{"compound": "tetragonal Sc1 Si4 Sr1", "space_group": "I4̄m2", "method": "PBEsol", "calculated electronic band gap [eV]": 0.0}